Simulation summary

Task: estimate the PBE0@PBE result for TaGaCaSrO6 (I-4) (+1.2% biaxial strain in the (001) plane).
Answer: calculated E_gap 6.78 eV

Task: estimate the MACE-MPA-0 (machine-learned potential) result for MnLi2F6 (P-3m1) (-1% biaxial strain in the (0001) plane).
Answer: total energy per atom referenced to zero strain 0.745 meV/atom and mean in-plane stress σ∥ (positive = tensile) -1.113 GPa

Q: What does r2SCAN give for YAl3O6 (R3) (+2.4% uniaxial strain along [0001])?
A: The average strain perpendicular to the loading direction is -0.399 %.

Q: What does PBEsol give for Al3N2As (P3m1)?
A: The compression modulus is 124 GPa.